[r2SCAN+U] O6 Sr2 Ta1 Ti1 (#2): volume = 12.7 Å³ per atom
[DFT (r2SCAN)] AlPO4-31 (R-3): calculated bandgap energy = 6.48 eV [observed: AlPO4 (phase not stated): optical gap 8.1 eV]
[r2SCAN + SOC] La2 Mg1 Se5 Zn1 (#36): VB spin splitting = 0.00 meV, spin-orbit-induced spin splitting in the conduction band = 0.00 meV
[r2SCAN+U+rVV10] F8 Pb2 W1 (#2): hole effective mass along [101] = 10 m_e